Simulation summary

K2Nb2MoO6 (space group No. 38)
functional: G0W0@r²SCAN (with r²SCAN's spin-orbit coupling added)
computed lowest direct energy gap at the G0W0 level including spin–orbit interaction: 1.94 eV
computed offset of the smallest direct gap above the band gap in G0W0 with SOC: 0.02 eV

PbBeF4 (lead fluoroberyllate) (space group No. 62)
functional: G0W0@r²SCAN (with r²SCAN's spin-orbit coupling added)
computed lowest direct energy gap at the G0W0 level including spin–orbit interaction: 8.21 eV
computed offset of the smallest direct gap above the band gap in G0W0 with SOC: 0.18 eV

α-PbO2-type germanium dioxide
functional: G0W0@r²SCAN (with r²SCAN's spin-orbit coupling added)
computed lowest direct energy gap at the G0W0 level including spin–orbit interaction: 4.51 eV
computed offset of the smallest direct gap above the band gap in G0W0 with SOC: 0.00 eV

LiTeO2Br (space group P21/m)
functional: G0W0@r²SCAN (with r²SCAN's spin-orbit coupling added)
computed lowest direct energy gap at the G0W0 level including spin–orbit interaction: 4.50 eV
computed offset of the smallest direct gap above the band gap in G0W0 with SOC: 0.38 eV